Calculated properties

Formula  Space group  Method  Formation energy per atom [eV/atom]  observed
SrIr2In2  I4/mmm  HSE06  -0.37  -
chalcopyrite cadmium germanium arsenide  I-42d, no. 122  PBEsol  -0.05  formation enthalpy = -64.8 kJ/mol
Ga7Al  Fm-3m, no. 225  PET-MAD-S 1.6 (machine-learned potential)  0.13  -
Rb5NaC2O6F2  Pm  SevenNet-l3i5 (machine-learned potential)  -1.96  -